Calculated properties

## a-InGaO (In:Ga = 2:1), In atom (bonded to 5 O; 3.54 Å from the defect) at interstitial H (charge +1; as a hydroxyl; nearest metals In at 2.5 Å, In at 2.5 Å, In at 2.8 Å, In at 3.0 Å and In at 3.1 Å)
HSE06 on r²SCAN geometries results
remark: such values missed their lab check, which had only other elements; a learned potential made the glass
QCC C_Q for In-115: 260 MHz

## HfF$_4$ (100), ligand transfer F* + TiCl4 → Cl* + TiFCl3, which hands Cl to a top Hf atom (originally bonded to 6 F; already with 1 Cl in place of as many F), 1.52 nm² cell
transition-state theory on RPBE//r²SCAN+rVV10 results
remark: r2SCAN+rVV10 missed its lab check on barriers; a lower path may exist; the barrier may be largely the molecule's release from another site
log10 of the pseudo-first-order rate constant in s⁻¹ per free site, from the gas at 1 Torr and 150 °C: -23.6
log10 of the pseudo-first-order rate constant in s⁻¹ per free site, from the gas at 1 Torr and 250 °C: -19.0
log10 of the pseudo-first-order rate constant in s⁻¹ per free site, from the gas at 1 Torr and 350 °C: -15.8

## a-InGaO (In:Ga = 1:1), Ga atom (bonded to 5 O; 2.73 Å from the defect) at interstitial H (charge -1; as H on metal; nearest metals In at 1.7 Å, Ga at 2.7 Å, In at 2.8 Å, Ga at 2.8 Å and Ga at 3.4 Å)
r²SCAN results
remark: such values missed their lab check; a learned potential made the glass; usually not the lowest form at this charge
⁷¹Ga C_Q: 16.0 MHz
quadrupole asymmetry parameter η: 0.27

## hydroxylated (101) face of α-cristobalite SiO$_2$ with 4.9 OH nm⁻² present as single silanols, band of the skeletal bend at CH bonded to two C and Hf (mixed with the bend of CH bonded to two C and Hf; skeletal bend at Hf bonded to 10 C, Cl and O; the higher in wavenumber of 2 such; 4 modes per cell) at the reacting site before the step O-Hf(C5H5)2Cl* + H2O → O-Hf(C5H5)2(OH)* + HCl (earlier: HfCp2Cl2 binds at O-H and loses Cl as HCl), 1.6 nm² cell
rev-vdW-DF2 results
remark: such values missed their lab check in r2SCAN+rVV10
intensity-weighted average harmonic wavenumber: 834 cm⁻¹

## bare (100) facet of ZrN, etch step CH3F(g) → CH3 (on 1 Zr) + F (on 1 Zr) (CH3F breaking its C-F bond), 1.36 nm² cell
RPBE//r²SCAN+rVV10 results
remark: not checked against measurements
adsorption energy before reaction (negative if bound): 0.01 eV
ΔE$_{rxn}$ (separated reactants → product): -2.69 eV

## β-Si$_3$N$_4$(0001) surface with 6.0 NH$_2$/nm² and 6.0 NH/nm², reaction Ga-N-H* + AlMe3 → Ga-N-AlMe2* + CH4 (next cycle's ligand exchange; following N-H* + GaMe3 → N-GaMe2* + CH4 and then N-GaMe2* + NH3 → N-GaMe(NH2)* + CH4 and then N-GaMe(NH2)* + NH3 → N-Ga(NH2)2* + CH4; the grafted Ga is bonded to one N and one NH2 of the surface), 1.50 nm² cell
transition-state theory on rev-vdW-DF2//r²SCAN+rVV10 results
remark: r2SCAN+rVV10 missed its lab check on barriers
log_10 r for barrier crossing from the gas phase (r in s⁻¹ per unoccupied site, p = 1 Torr, T = 400 °C): 1.9
log10 of the rate constant (s⁻¹) for reaction from the adsorbed state at 100 °C: -4.3
log10 of the rate constant (s⁻¹) for reaction from the adsorbed state at 200 °C: -0.5
log10 of the rate constant (s⁻¹) for reaction from the adsorbed state at 300 °C: 2.0
log10 of the rate constant (s⁻¹) for reaction from the adsorbed state at 400 °C: 3.8

## bare W(110), C atom (bonded to H, 2 C and Mo; C-C 1.45 to 1.48 Å, C-Mo 2.27 Å) of intact adsorbed Mo(C6H6)2, coverage 0.88 per nm²
RPBE ΔSCF on r²SCAN+rVV10 geometries results
remark: not checked against measurements; partly dissociated, with a bond stretched by over 18%
core-level C 1s binding-energy shift (relative to C bonded to H, 2 C and Mo in gaseous Mo(C6H6)2, after adding the adsorbate-free surface's work function): -1.48 eV

## the reaction CoCl2* → CoCl* + Cl* on Co/Si-terminated CoSi(100) precovered with 20.5 Co per nm², 1.17 nm² cell
harmonic transition-state theory on optB88-vdW//rev-vdW-DF2 results
remark: the same calculation in rev-vdW-DF2 missed its lab check on clean surfaces' barriers; it may split as it lands
log10(k$_f$/s⁻¹) at 200 °C: 12.0
log10(k$_f$/s⁻¹) at 300 °C: 12.1
log10(k$_f$/s⁻¹) at 400 °C: 12.2

## a Si dangling bond (backed by three N) with added F near the interface of Si3N4 on GaN(1-100), 4.5 Å into the amorphous Si3N4 from interface 1
HSE results
remark: one site in one model; the site was built around H, so may be tight; a lower structure may be missing; not checked against measurements
F passivation (binding) energy vs. interstitial F at 4.7 Å depth in amorphous Si$_3$N$_4$, E$_F$ − E$_V$ = 0 in GaN, positive if bound: 2.21 eV
E$_b$,F (positive if bound) w.r.t. interstitial F 4.7 Å into amorphous Si$_3$N$_4$ at E$_F$ = GaN mid-gap: 2.21 eV
F dissociation energy to an interstitial site 4.7 Å into a-Si$_3$N$_4$, E$_F$ at the GaN CBM (positive if bound): 2.21 eV

## Bi_i in amorphous MoN, relaxed from the largest voids, mean over sites
PBEsol on r²SCAN geometries results
remark: the same calculation in r2SCAN missed its lab check; a learned potential made the glass; the glass settled further at some sites; single hops understate the barrier to diffusion
lowest single-hop migration barrier: 2.02 eV
transition-state solution energy for the easiest hop, relative to bulk bismuth: 3.70 eV

## ordered Mg$_{0.5}$Zn$_{0.5}$Se [P$\bar{4}$m2, #115], aluminum substitutional on magnesium, an ordered alloy
HSE results
remark: this method missed its lab check
most positive stable charge state: 1 e
minimum stable charge state: 0.00 e

## Y_i in amorphous Zr$_2$Al$_2$O$_7$, charge +3, mean over cells' lowest sites
r²SCAN results
remark: a learned potential made the glass
QTAIM charge of Y: 2.27 e
total spin moment of the cell: 0.0 Bohr magnetons

## amorphous HfO2 between TaN(001) electrodes with 4.8 more O per nm², O atom (bonded to 1 Si at 1.64 Å and 2 Hf at 2.08 to 2.20 Å; bonded to the added Si; 4.3 Å into the amorphous HfO2 from the electrode's outer plane) at Si on Hf's site (3.0 Å into the amorphous HfO2 from the electrode's outer plane) in a stack
PBEsol ΔSCF on r²SCAN geometries results
remark: atoms' shifts narrowly missed their lab check; one small model of the interface; the stack has a lower, rebuilt form; includes a wider rearrangement of the stack; the shift's zero is unsure by a few tenths of an eV
O 1s BE shift (reference: mean peak position in defect-free amorphous HfO$_2$, 3–5.5 Å from the metal): 0.74 eV
initial-state component of the O 1s CLS vs. the mean line in defect-free a-HfO$_2$ at 3–5.5 Å from the metal: 0.14 eV
total minus initial-state O 1s binding-energy shift, both referenced to the average 3–5.5 Å from the metal in amorphous HfO$_2$ without the defect: 0.60 eV

## unmodified RuAl (110) surface, ordered monolayer of the thiol C11H22S (R-SH → RS* + ½ H2, R = undec-10-enyl), 3.19 molecules per nm², 2 per cell
r²SCAN+rVV10 on rev-vdW-DF2 geometries results
remark: not checked against measurements; r2SCAN+rVV10's magnetism here may be an artefact
energy change per molecule on reaction of the gas with the uncoated surface (negative if energy is released): -3.00 eV
substrate workfunction (WF) before SAM deposition: 4.82 eV

## As dangling bond with two Ga and one Al back bonds near the interface between Al$_2$O$_3$ and As-terminated GaAs(001), 1.0 Å into the GaAs from interface 2, the lower As-terminated (001) face of GaAs against Al2O3, total charge 0, reaction: As-H + H2O → As-OH + H2
RPBE results
remark: one path at one site in one model; more than one step, with one saddle converged; not checked against measurements
energy at the top of the reaction barrier, taking the isolated uncharged passivated site plus H$_2$O in vacuum as zero: 3.26 eV

## ordered Hf$_{0.5}$Zr$_{0.5}$O$_2$ [Pc, #7], carbon substitutional on oxygen, on the O site with 2 Hf + 2 Zr neighbours at a mean 2.19 Å, net spin 1 μB at charge -1 and 0 μB at charge -2
HISS results
remark: one charge is never the lowest (negative U)
configuration coordinate displacement ΔQ for the -1/-2 transition: 2.63 amu^½ Å
largest atomic displacement between the -1 and -2 charge states: 0.11 Å